{"formula": "(010)-oriented Mg2InSbN4 surface", "sg": "Pmn21, orthorhombic", "xc": "r²SCAN+rVV10", "surface energy γ [J/m²]": 1.4}
{"formula": "(310)-oriented Ho3AlN surface", "sg": "Pm-3m, cubic", "xc": "r²SCAN", "surface energy γ [J/m²]": 1.5}